Calculated properties

We ran revPBE on cubic BaTiO3 (space group Pm-3m) (-2% uniaxial strain along [001]) and found that its theoretical Eg is 1.85 eV. Measurements on unstrained BaTiO3 (Pm-3m) find a band gap of 3.41 eV (thermal gap from high-temperature equilibrium conductivity (above 600 C), conductivity minimum vs PO2).
We ran B3LYP on HfZr2O6 (space group C2) (same cell size and shape as HfTi2O6) and found that its theoretical Eg is 6.48 eV.
We ran PW91 on Y2TaAsO8 (space group Cm) and found that its theoretical Eg is 2.56 eV.
We ran GW (G0W0@PBEsol) on 3C-SiC (space group F-43m) (at 4 GPa) and found that its theoretical Eg is 2.23 eV. When SiC (β (cubic, diamond-type), F-43m) at ambient pressure is measured, the band gap is 2.2 eV.